DFT results

Formula	Case	Theory	Remark	Result
one F atom on free-standing monolayer 1H-MoS2 with one S vacancy in the upper face	where it lands from above	r²SCAN+rVV10	-	height above the mid-plane of the sheet 1.32 Å; F Bader charge -0.71 e; local magnetic moment of F (PAW sphere) 0.05 μ_B; nearest-neighbor distance from guest F to sheet Mo 2.15 Å; maximum displacement d_max of any atom in the sheet 0.15 Å; total magnetic moment μ_tot (spin contribution) 1 μ_B
one Sc atom on free-standing monolayer 1H-MoTe2 with O in place of one Te of the upper face	where it lands from above	r²SCAN+rVV10	this method missed its lab check	height relative to the layer mid-plane (negative below) 2.52 Å